Calculated properties

## monoclinic Sn2CuSb3 (110) surface in Cc, No. 9
the study of adsorption in HSE06 (starting from r2SCAN's structures) results
energy of nitrogen adsorption with the Heyd–Scuseria–Ernzerhof (HSE06) functional: 1.31 eV

## delta-titanium nitride (100) surface, slab: large
the study of adsorption in HSE06 (starting from r2SCAN's structures) results
energy of nitrogen adsorption with the Heyd–Scuseria–Ernzerhof (HSE06) functional: 1.21 eV

## tetragonal Rh2NiCeB (111) surface in P4mm, No. 99, slab: large
the study of adsorption in HSE06 (starting from r2SCAN's structures) results
energy of nitrogen adsorption with the Heyd–Scuseria–Ernzerhof (HSE06) functional: -1.72 eV